DFT results

Crystal, Case, Functional, Remark, "Decades of uptake selectivity, TaN(100) over SiO2, at 150 °C", "Decades of uptake selectivity, TaN(100) over SiO2, at 250 °C", "Decades of uptake selectivity, TaN(100) over SiO2, at 350 °C"
"bare cubic TaN(100), distorted versus amorphous SiO2 with 4.1 OH per nm²", "initial uptake of bis(2,4-dimethylpentadienyl)ruthenium with no inhibitor, precursor pressure at the surface 10 Pa", transition-state theory on rev-vdW-DF2//r2SCAN+rVV10 (no better than guessing on published processes), "this method missed its lab check on sticking probabilities; first steps on ideal surfaces, not a film's selectivity; one patch of a glass that a learned potential made; the slab has a lower form; this approach missed its lab check on selectivity; uptake on SiO2 is rough; uptake on TaN(100) may be too high", 9.5, 8.4, 7.9